Calculated properties

LAK on r2SCAN geometries run on amorphous gallium zinc oxide with an atomic Ga:Zn ratio of 1:5, O atom (neighbours Ga at 1.85 Å (which has 4 O), Zn at 1.96 Å (3 O), Zn at 2.00 Å (4 O), Zn at 2.01 Å (4 O); 5.38 Å from the defect) at an O vacancy holding one H (charge 0; as H on metal; the missing O was bonded to 4 Zn; nearest metals Zn at 1.8 Å, Zn at 1.9 Å, Zn at 2.1 Å, Zn at 2.4 Å and Zn at 3.6 Å) (remark: a learned potential made the glass; this form is never the stable one in HSE06) finished: net s spin on the atom (in its PAW sphere) = 0.005 electrons, net p spin on the atom (in its PAW sphere) = 0.050 electrons
LAK on r2SCAN geometries run on amorphous indium gallium oxide with an atomic In:Ga ratio of 1:2, O atom (bonded to 1 In and 2 Ga at 1.84 to 2.14 Å), defect-free, quenched sample 3 (remark: such values missed their lab check; a learned potential made the glass) finished: quadrupole coupling C_Q of ¹⁷O = 5.35 MHz
HISS run on Pt_Si + H near the Si4O5N2/Si(001) interface, 3.4 Å into the Si from interface 1 (remark: one site in one model; not checked against measurements) finished: binding energy (positive if bound) relative to a free H atom (Fermi level at the CBM of Si) = 2.60 eV
HSE06 ΔSCF on r2SCAN+rVV10 geometries run on hydroxylated monoclinic HfO2(001) surface (7.6 bridging OH/nm²), C atom (bonded to O and 2 C, and to O of the surface) of intact adsorbed hexafluoroacetylacetone (enol), coverage 0.95 per nm² (remark: not checked against measurements; at best metastable, as a reacted form is lower) finished: core-level C 1s binding-energy shift (relative to C bonded to O and 2 C in gaseous Hhfac, 1.23, 1.43 and 1.54 Å from its heavy neighbours) = -0.41 eV
DFT-PBEsol run on β-Si3N4(0001) surface terminated with 6.0 NH2 and 6.0 NH per nm², band of the rock of NH2 bonded to Si (2 modes per cell) at the reacting site after the step N-H* + Mo(NtBu)2(NMe2)2 → N-Mo(NtBu)2(NMe2)* + HNMe2, 1.5 nm² cell (remark: not checked against measurements; the product may have lower forms) finished: infrared intensity (per cell, field normal to the surface) = 24 km/mol
ωB97X-D3(BJ) run on gaseous GaCl2(iPr-amd), name: dichloro(N,N'-diisopropylacetamidinato)gallium finished: Hirshfeld charge on the Ga atom = 0.46 e, Hirshfeld charge on each Cl atom = -0.26 e, Hirshfeld charge on the N,N'-diisopropylacetamidinato ligand = 0.06 e
PBE0-D3(BJ)//ωB97X-D3(BJ) run on the gas-phase addition WO2Cl2 + SiCl(CH3)3 → WO(Si(CH3)3(O))Cl3 (remark: not checked against measurements) finished: reaction enthalpy at 298 K = -71.6 kJ/mol
PBE0-D3(BJ)/SMD//B3LYP-D4 run on aqueous cleavage of the Si-N bond of SiCl(OH)2-NHSiH3 (a cluster model of nitride with leftover Cl) by HF2⁻ with NH4⁺, 3 further explicit waters, etchant at 1 mol/L, its parts already together, associative path (remark: this method missed its lab check; the change with temperature is unreliable; ωB97M-V's Si-N barriers are far below those from measured etch rates) finished: log10 of the Eyring rate per bond in s⁻¹ (80 °C, 1 mol/L of preassociated etchant) = 4.7